{"formula": "the reaction Ru(MeCp)2(g) + 17 CH3CH2OH(g) → Ru(s) + 17 CH3CHO(g) + 12 CH4(g)", "xc": "ωB97M(2) with measured sublimation enthalpies", "remark": "the same calculation in ωB97M-V missed its lab check", "reaction enthalpy at 298 K [eV]": 1.64}
{"formula": "α-cristobalite SiO2(101) with 4.9 NH2 per nm²", "case": "band of the scissor of NH2 bonded to Si (the lower in wavenumber of 2 such; 4 modes per cell), 1.6 nm² cell", "xc": "rev-vdW-DF2", "remark": "not checked against measurements; one of several forms of this termination", "IR intensity per cell with the field normal to the surface [km/mol]": 89}
{"formula": "OH/H-terminated Si(100)-(2×1) (one of each per dimer, all OH on the same side of the dimer row)", "case": "band of the O-H stretch of OH bonded to Si (2 modes per cell) at the reacting site before the step O-H* + MoO2Cl2 → O-MoO2Cl* + HCl, 1.2 nm² cell", "xc": "rev-vdW-DF2", "average interatomic distance in the bonds that stretch [Å]": 0.974}
{"formula": "amorphous InGaZnO4", "case": "O atom (neighbours Ga at 1.92 Å (which has 4 O), Zn at 2.08 Å (4 O), Zn at 2.08 Å (4 O), In at 2.18 Å (5 O)), defect-free, quenched sample 4, 1 eV broadening, energy scale calibrated to ZnO's measured peak", "xc": "LAK with a full core hole on r2SCAN geometries", "remark": "such values missed their lab check; a learned potential made the glass", "E_onset (O K-edge, σ = 0.25 Mb) [eV]": 532.20, "center of mass of the O K-edge XAS spectrum between 528 and 548 eV [eV]": 538.40, "O K-edge XAS peak position (1st of 4 peaks) [eV]": 535.2, "O K-edge photoabsorption peak location (no. 2 of 4) [eV]": 536.7, "position of the 3rd of 4 oxygen K-edge X-ray absorption peaks [eV]": 542.3, "oxygen K-edge absorption peak energy (4th of 4 peaks) [eV]": 545.0}
{"formula": "α-Al2O3", "sg": "R-3c", "case": "C on Al's site next to N on O's site, charge 0, atom: O with 1 C at 1.36 Å and 2 Al at 1.97 to 2.21 Å, 1.4 Å from the defect", "xc": "HSE06 ΔSCF on r2SCAN geometries", "remark": "such values missed their lab check", "O 1s binding energy shift with respect to the pristine bulk [eV]": 1.73}
{"formula": "a-HfO2 with an OH site density of 6.7 sites/nm²", "case": "reaction O-H* + HfCp2Cl2 → O-Hf(C5H5)2Cl* + HCl (HfCp2Cl2 = dichlorobis(cyclopentadienyl)hafnium) at a full inhibitor layer of aniline (bound by aniline + OH* → C6H6N* + H2O; 4.2 per nm²), less one molecule per cell,, 1.19 nm² cell", "xc": "optB88-vdW//r2SCAN+rVV10", "remark": "not checked against measurements; from a constrained structure, not a true saddle; one patch of a glass that a learned potential made", "energy of the transition state with respect to the separated reactants [eV]": 0.57, "activation energy E_a referenced to the adsorbed state [eV]": 1.68, "change in transition-state energy on inhibition, inhibited minus uninhibited, most favourable site on each surface [eV]": 1.25}
{"formula": "reaction Al(CH3CH(CH2)CH3)2(CH3)* → Al(CH3CH(CH2)CH3)(CH3)* + CH3CH(CH2)CH3* on Al-terminated Al3Ta(110)", "xc": "rev-vdW-DF2", "remark": "this method missed its lab check; the saddle has no imaginary mode on a rigid slab; the path may not begin at the reactant's pose", "E_a,app (from the gas-phase reactant) [eV]": -1.18}
{"formula": "beta-Si3N4", "sg": "P63/m", "case": "Ge on Si's site next to interstitial H, charge -1, atom: Ge with 3 N at 1.96 to 2.03 Å, part of the defect", "xc": "PBEsol ΔSCF on r2SCAN geometries", "remark": "such values missed their lab check", "ΔE_B(Ge 2p) relative to Ge_Si (q = 0) [eV]": -2.01}
{"formula": "Hf replacing In, plus added H, near the interface of an amorphous HfO2 layer on amorphous In2O3", "case": "3.0 Å into the amorphous In2O3 from interface 1", "xc": "r²SCAN", "remark": "one site in one model; one charge is only metastable; the glass itself may hold the carrier; the same calculation in HSE06 missed its lab check", "E_t − E_v (+3/+2), a-In2O3 [eV]": -0.46}
{"formula": "monoclinic gallium oxide", "case": "Bi(Ga) center, in its lowest form at each charge", "xc": "HSE", "remark": "not checked against measurements", "lowest eigenvalue of the elastic dipole tensor in charge state 0 (positive for lattice expansion) [eV]": 17.4, "intermediate eigenvalue of the elastic dipole tensor in charge state 0 (positive for lattice expansion) [eV]": 18.5, "P_1 in the 0 charge state (elastic dipole principal values ordered P_1 ≥ P_2 ≥ P_3, positive for dilatation of the crystal) [eV]": 22.5}
{"formula": "surface reaction CH3CH2CH2_ads → CH3CHCH2_ads + H_ads on single-crystal Mo(321)", "xc": "optB88-vdW//rev-vdW-DF2", "remark": "not checked against measurements", "surface reaction energy ΔE, each adsorbate in its own cell [eV]": -0.34}
{"formula": "the reaction CH2NH* → CH2N* + H* on Si-terminated PtSi(011) (axes b < a < c)", "xc": "harmonic transition-state theory on optB88-vdW//rev-vdW-DF2", "remark": "the same calculation in rev-vdW-DF2 missed its lab check on barriers", "log10(k_1/s⁻¹), forward step, T = 200 °C": -0.4, "log10(k_1/s⁻¹), forward step, T = 300 °C": 2.1, "log10(k_1/s⁻¹), forward step, T = 400 °C": 3.8, "log10 k_b (s⁻¹ per site, unit coverages) at 300 °C": 1.6, "log10 of the reactive uptake coefficient per gas-surface collision at T = 300 °C": 0.0}
{"formula": "adsorbate-free Ir(111)", "case": "C atom (in CO; bonded to O, and to Ir of the surface; one of 2 alike) of reacted Cr(CO)6 (split into C4CrO4 (on Ir) and 2 × CO (on Ir)), coverage 0.98 per nm²", "xc": "r2SCAN on r2SCAN+rVV10 geometries", "remark": "other products may be lower", "net Bader charge of the carbon atom in the ground state [e]": 1.01, "atoms-in-molecules (AIM) charge on C with the core vacancy present and its charge counted [e]": 0.32, "increase in the adsorbate's Bader electron population with the core hole (an overestimate of the charge transfer)": 1.12}
{"formula": "aqueous half-reaction [Fe(CH3N5)(OH)(H2O)4]²⁺ + e⁻ ⇌ [Fe(CH2N5)(H2O)5]⁺", "case": "ligand, in any protonation state: 5-aminotetrazolate", "xc": "ωB97M-V/C-PCM//B3LYP-D4 with no outer waters and a literature proton hydration energy", "remark": "the same calculation in ωB97M-V/SMD missed its lab check", "standard half-cell reduction potential versus SHE [V]": 1.35}
{"formula": "cyclo[C(CH3)N(CH3)SiHN(CH3)] adsorbed on Co(0001)", "xc": "rev-vdW-DF2", "remark": "this method missed its lab check", "E_form using CH4, NH3, SiH4 and H2 gases as references [eV]": 2.21}
{"formula": "c-CH(SiCl3)CHCHCHCH adsorbed on TiSi(210) with Si termination (cell axes b < c < a)", "xc": "rev-vdW-DF2", "minimum bond length from adsorbed-species chlorine to surface titanium [Å]": 2.94, "maximum Cl-Si bond length within the adsorbate [Å]": 2.09, "d_Si–C of the adsorbed species [Å]": 1.87, "maximum C-C bond length within the adsorbate [Å]": 1.50}
{"formula": "elementary step CHNC* + * → CH* + CN* on Ni(111)", "xc": "harmonic transition-state theory on optB88-vdW//rev-vdW-DF2", "remark": "the same calculation in rev-vdW-DF2 missed its lab check on barriers", "log10(k_1/s⁻¹), forward step, T = 200 °C": 9.5, "log10(k_1/s⁻¹), forward step, T = 300 °C": 10.2, "log10(k_1/s⁻¹), forward step, T = 400 °C": 10.7, "log10 k_b (s⁻¹ per site, unit coverages) at 300 °C": 3.5}
{"formula": "short-circuited W(110)/Pca2_1-Hf0.5Zr0.5O2(001)/W(110) heterostructure", "case": "8 cation planes thick, ordered alloy, bcc W strained to fit the film, abrupt single-domain model, polarization counted from cubic fluorite, with Ta in place of all the outermost cations and 1/2 O added for each outermost cation at its top interface, polarized away from the top interface", "xc": "TASK on r2SCAN+rVV10 geometries", "remark": "not checked against measurements", "shift in the top-electrode electron injection barrier, referenced to the stoichiometric interface [eV]": 0.38}